Simulation summary

According to RPBE on r2SCAN geometries, Si_Cu substitutional defect in amorphous Cu<sub>50</sub>Zr<sub>50</sub> (mean of the per-site values) (remark: not checked against measurements; a learned potential made the glass; only 1 site gave a value; sites were chosen for an easy hop of the host's atom) has an E<sub>b</sub>(solute–V_Cu), neighbouring pair, positive for attraction of -0.13 eV and a migration barrier into a neighboring Cu vacancy of 0.12 eV.